Simulation summary

HSE06 ΔSCF on r²SCAN+rVV10 geometries run on pristine (10-10)-oriented slab of wurtzite-phase ZnO, surface Zn atom (bonded to H and 2 O; 0.3 Å above the adsorbate-free surface's top heavy atom) beside reacted Si2H6 (split into H4Si2 (on O and Zn) and 2 × H (on Zn)), coverage 0.75 per nm² (remark: its lab check passed, but had no case like this; other products may be lower) finished: core-level Zn 2p3/2 binding-energy shift (relative to the substrate's own line) = 0.38 eV